[GGA-PBE] Cu3Ga [Pmmm, #47] (remark: doubtful: it includes the strain energy of another functional's geometry): E_f = -0.02 eV atom⁻¹
[PBE+D3(BJ)] HfSSe [C2/m, #12] (remark: doubtful): CBM effective mass = 0.43 m0
[r2SCAN meta-GGA] In2GaPSb2 [I-4m2, #119], +1% uniaxial strain parallel to [001]: lattice constant a = 4.367 Å, lattice parameter c = 18.81 Å, density = 5.314 g cm⁻³, mean nearest-neighbor separation = 2.634 Å, shortest Sb nearest-neighbour distance = 2.661 Å, longest Sb–neighbour distance in the first coordination sphere = 2.801 Å
[PBE+U] BaV2Ta2O9 [Cmc21]: average volume per atom = 14.1 Å^3/atom